Computed values

single Au atom inserted into an amorphous SiN:H network with 20 at.% H, q = +1, mean over supercells | r2SCAN (remark: the glass is a bond-switching model; the guest binds to a flaw of the glass in some cells) | Au Bader charge, initial configuration of migration: -0.68 e | total magnetisation at the starting point of the migration path: 0.0 μB | dNN(Au) in the initial state of migration: 2.11 Å | elastic strain energy of the glass network at the start of migration: 3.17 eV
MoP in P-6m2, added Au atom, having taken the site of one P, which it pushed off | r2SCAN | QTAIM atomic charge q(Au): -0.74 e | magnetic moment on the Au atom: 0 μB | trace of the relaxation volume tensor: 24.8 Å3 | closest Au-P contact: 2.34 Å | closest Au-Mo contact: 2.58 Å
niobium trialuminide in I4/mmm, tetragonal, substitutional Au impurity at the Al site, most favorable crystallographically distinct site | r2SCAN | QTAIM atomic charge q(Au): -2.41 e | magnetic moment on the Au atom: 0 μB | trace of the relaxation volume tensor: 3.1 Å3 | closest Au-Al contact: 2.68 Å | closest Au-Nb contact: 2.95 Å
niobium carbide in Fm-3m, cubic, vacancy-mediated migration of Au, replacing niobium, with a niobium-site vacancy as its partner | r2SCAN | Bader charge of Au in the lowest-energy configuration: -0.50 e | Au magnetic moment in the lowest-energy configuration: 0 μB | relaxation volume in the lowest-energy state: 1.1 Å3 | minimum Au-C distance in the ground state: 2.50 Å | minimum Au-Nb distance in the ground state: 2.73 Å
interstitial Au solute atom in hydrogenated amorphous silicon carbonitride SiCN:H (39% H), net charge +1, mean of per-cell minimum-energy sites | r2SCAN (remark: the glass is a bond-switching model) | electrons lost by Au according to Bader charge analysis: -0.01 e | net spin magnetization: 0.0 μB
TaN in P-62m, Au migration by the vacancy mechanism, on Ta's site, paired with a vacancy of Ta | r2SCAN | Bader charge of Au in the lowest-energy configuration: 0.11 e | Au magnetic moment in the lowest-energy configuration: 0 μB | relaxation volume in the lowest-energy state: -2.8 Å3 | minimum Au-N distance in the ground state: 2.27 Å
molybdenum mononitride in Pnma, orthorhombic, vacancy-mediated migration of Au, on the Mo site, paired with a V_Mo, axes b < c < a | r2SCAN (remark: a structure wasn't relaxed in its final electronic state) | Bader charge of Au in the lowest-energy configuration: 0.40 e | Au magnetic moment in the lowest-energy configuration: 0 μB | relaxation volume in the lowest-energy state: 2.6 Å3 | minimum Au-N distance in the ground state: 2.01 Å
Ta4N3 in I4/mmm, tetragonal, substitutional Au impurity at the Ta site, ordered-vacancy NaCl-type structure, most stable of the symmetry-inequivalent sites | r2SCAN | QTAIM atomic charge q(Au): -0.41 e | magnetic moment on the Au atom: 0 μB | trace of the relaxation volume tensor: 5.2 Å3 | closest Au-N contact: 2.46 Å | closest Au-Ta contact: 2.66 Å
NbN in P-6m2, added Au atom, having taken the site of one N, which it pushed off | r2SCAN | QTAIM atomic charge q(Au): -0.82 e | magnetic moment on the Au atom: 0.07 μB | trace of the relaxation volume tensor: 28.1 Å3 | closest Au-N contact: 2.05 Å | closest Au-Nb contact: 2.43 Å
Nb4N3 in I4/mmm, tetragonal, vacancy-mediated migration of Au, replacing niobium, with a niobium-site vacancy as its partner | r2SCAN | Bader charge of Au in the lowest-energy configuration: -0.48 e | Au magnetic moment in the lowest-energy configuration: 0 μB | relaxation volume in the lowest-energy state: 2.2 Å3 | minimum Au-N distance in the ground state: 2.54 Å | minimum Au-Nb distance in the ground state: 2.65 Å